Task: estimate the DFT (r2SCAN) result for LiSrCuF6 (P312) (remark: without LO-TO splitting).
Answer: highest zone-center phonon frequency 519 cm⁻¹

Task: estimate the DFT-PBEsol result for PbMg3Se2Te2 (Amm2) (remark: without LO-TO splitting).
Answer: highest zone-center phonon frequency 279 cm⁻¹

Q: What does SevenNet-0 (machine-learned potential) give for Sr2CaAu (P4mm) (remark: without LO-TO splitting)?
A: The highest zone-center phonon frequency is 147 cm⁻¹.

Q: What does PET-OMat-S (machine-learned potential) give for YPtAuAg (I-4m2) (uniaxial [001] strain of +0.5%) (remark: without LO-TO splitting)?
A: The highest zone-center phonon frequency is 181 cm⁻¹.

Q: What does DFT-PBEsol give for BaIrF6 (R-3m) (remark: without LO-TO splitting)?
A: The highest zone-center phonon frequency is 612 cm⁻¹.

Q: What does DFT-PBEsol give for Sr5MgS6 (C2/m) (uniaxial [010] strain of +2.4%, laterally clamped) (remark: without LO-TO splitting)?
A: The highest zone-center phonon frequency is 253 cm⁻¹.

Q: What does DFT (r2SCAN) give for In3BN2P2 (P-4m2) (biaxially strained by +1.5% in the (001) plane, cell otherwise fixed) (remark: without LO-TO splitting)?
A: The highest zone-center phonon frequency is 628 cm⁻¹.

Q: What does DFT-PBEsol give for Ca3PbS4 (P4/mmm) (at 4 GPa) (remark: without LO-TO splitting)?
A: The highest zone-center phonon frequency is 290 cm⁻¹.

Q: What does PET-MAD-S 1.6 (machine-learned potential) give for Mg4CdZnS6 (P2/m) (remark: without LO-TO splitting)?
A: The highest zone-center phonon frequency is 384 cm⁻¹.

Task: estimate the DFT (r2SCAN) result for BeCu2SiS4 (I-42m) (ε_biax = +1% in the (100) plane) (remark: without LO-TO splitting).
Answer: highest zone-center phonon frequency 567 cm⁻¹

Task: estimate the SevenNet-l3i5 (machine-learned potential) result for SrNiAuCd (R3m) (ε_biax = +3% in the (11-20) plane) (remark: without LO-TO splitting).
Answer: highest zone-center phonon frequency 176 cm⁻¹

Q: What does r2SCAN+D3(BJ) give for Li3PS4 (I-42m) (cell parameters taken from Li3PSe4) (remark: without LO-TO splitting)?
A: The highest zone-center phonon frequency is 508 cm⁻¹.

Task: estimate the DFT-PBEsol result for GaAsSSe3 (P1) (remark: without LO-TO splitting).
Answer: highest zone-center phonon frequency 371 cm⁻¹

Q: What does DFT-PBEsol give for D019 Ni3Sn (uniaxial [1-100] strain of +2.4%) (remark: without LO-TO splitting)?
A: The highest zone-center phonon frequency is 275 cm⁻¹.

Q: What does PET-OMat-S (machine-learned potential) give for NaSbSe2 (R-3m) (+1.5% biaxial strain in the (11-20) plane, other dimensions held) (remark: without LO-TO splitting)?
A: The highest zone-center phonon frequency is 176 cm⁻¹.

Q: What does PBEsol+D3 give for CsSnCl2Br (Cm) (remark: without LO-TO splitting)?
A: The highest zone-center phonon frequency is 125 cm⁻¹.

Q: What does DFT-PBEsol give for VCrIr3Fe3 (P-6m2) (remark: doubtful; without LO-TO splitting)?
A: The highest zone-center phonon frequency is 289 cm⁻¹.

Task: estimate the PET-OMAD-S (machine-learned potential) result for TiRuGe (P63/mmc) (remark: without LO-TO splitting).
Answer: highest zone-center phonon frequency 313 cm⁻¹

Q: What does DFT-PBEsol give for Li6S2Se (I4/mmm) (ε_biax = -1.5% in the (001) plane) (remark: without LO-TO splitting)?
A: The highest zone-center phonon frequency is 485 cm⁻¹.

Task: estimate the DFT-PBEsol result for Rb2HfIBr5 (I4mm) (remark: without LO-TO splitting).
Answer: highest zone-center phonon frequency 198 cm⁻¹

Task: estimate the DFT-PBEsol result for SrMo2Si2C (P4/mmm) (remark: without LO-TO splitting).
Answer: highest zone-center phonon frequency 574 cm⁻¹

Task: estimate the HSEsol result for Y2SnS (R-3m) (remark: without LO-TO splitting).
Answer: highest zone-center phonon frequency 324 cm⁻¹

Q: What does MACE-MPA-0 (machine-learned potential) give for Pd9InSb2 (P-3m1) (remark: without LO-TO splitting)?
A: The highest zone-center phonon frequency is 184 cm⁻¹.

Task: estimate the DFT-PBEsol result for MgZrAuAg (F-43m) (remark: without LO-TO splitting).
Answer: highest zone-center phonon frequency 241 cm⁻¹

Task: estimate the PET-MAD-S 1.6 (machine-learned potential) result for W2CSi (Pmc21) (remark: without LO-TO splitting).
Answer: highest zone-center phonon frequency 712 cm⁻¹

Q: What does hybrid DFT (HSE06) give for CdIn4P4Se (R3m) (remark: without LO-TO splitting)?
A: The highest zone-center phonon frequency is 331 cm⁻¹.